{"formula": "bare (-111) surface of monoclinic ZrO2", "case": "surface Zr atom (bonded to 6 O, and to Cl of the adsorbate; 1.3 Å below the adsorbate-free surface's top heavy atom; one of 3 alike) beside intact adsorbed TiCl4, surface coverage 0.75 nm⁻²", "xc": "PBEsol ΔSCF on r²SCAN+rVV10 geometries", "remark": "its lab check passed, but had no case like this; less sure for a transition metal in a compound", "ΔBE(Zr 3d5/2) vs. the substrate peak [eV]": 0.06}